formula; case; method; remark; segregation energy at the most stable site, relative to a substitutional site in bulk Cu (negative = favorable segregation) [eV]
Te at the Σ3 (111)[1-10] symmetric tilt grain boundary in fcc Cu; one solute atom per 0.66 nm²; PBEsol; the same calculation in r2SCAN missed its lab check; 0.01